r2SCAN+D3(BJ) run on rhombohedral ScSb3Se6 (R3m) (remark: without LO-TO splitting) finished: top zone-centre optical mode = 270 1/cm
DFT (PBEsol) run on CoNiZnSi (F-43m) (remark: without LO-TO splitting) finished: top zone-centre optical mode = 293 1/cm
DFT (PBEsol) run on orthorhombic aluminum tetraoxycarbide (Al4CO4) (Cmc21), +1% (001) biaxial strain (remark: without LO-TO splitting) finished: top zone-centre optical mode = 879 1/cm
rSCAN run on tetragonal CsRb2Au3 (P4/mmm) (remark: doubtful) finished: CBM effective mass = 0.26 m₀
HISS+SOC run on orthorhombic BaSrFe4P2As2 (Amm2) finished: theoretical band gap = 0.0 eV
hybrid DFT (HSE06) run on tetragonal Mn2AlSi (P4/mmm) finished: theoretical band gap = 0.0 eV
PBEsol+D3(BJ) run on monoclinic In3Ga2P2Sb3 (C2) (remark: doubtful: it includes the strain energy of another functional's geometry) finished: ΔHf = -0.1 eV atom⁻¹
hybrid DFT (HSE06) run on orthorhombic LaNi4Al (Cmmm) finished: theoretical band gap = 0.0 eV
DFT-LDA run on cubic Cs2SrOsO6 (Fm-3m) finished: softest optical mode frequency at q = 0 (negative if unstable) = 86.72 1/cm
PET-MAD-S 1.6 (machine-learned potential) run on monoclinic Mg2Sn2P3As (C2) finished: ΔHf = -0.4 eV atom⁻¹
DFT (r2SCAN) run on monoclinic ordered Zn0.5Hg0.5O (C2/c) finished: shortest Hg–X distance (X in the first shell) = 2.011 Å, longest Hg–neighbour distance in the first coordination sphere = 2.011 Å
DFT (r2SCAN) run on monoclinic Hf2Ti2CN (Pm) finished: V/N = 14 A^3/atom